- marcasite-type FeSe2(010) surface, 11.6 Å film: PBEsol (remark: doubtful: the gap is so narrow that the bands may be crossed or inverted) calculated bandgap 0.05 eV; vs measured: bulk FeSe2 (orthorhombic, Pnnm): band gap 1.0 eV